Simulation summary

formula  space group  system  method  result
GaMg₃N₃  P2/m, monoclinic  -  DFT (r2SCAN)  cell volume per atom 12.1 Å³/atom
TcMnO₃  R3c, rhombohedral  double counting: following, kelvin: 600  PBEsol+DMFT at 600 K  minimum of the magnetic-ion character at the VBM and at the CBM (DMFT, 0 if gapless or if the gap is set by a wide band) 66 %